Calculations on In on W's site at the ⟨100⟩ edge dislocation in W (Im-3m) (Burgers vector ⟨100⟩, line along ⟨011⟩, glide plane (011), one defect per 8.9 Å of line) with DFT-PBEsol yield a dNN(In) in the bulk of 2.80 angstrom and a Lowdin charge of In, bulk of -0.76 e.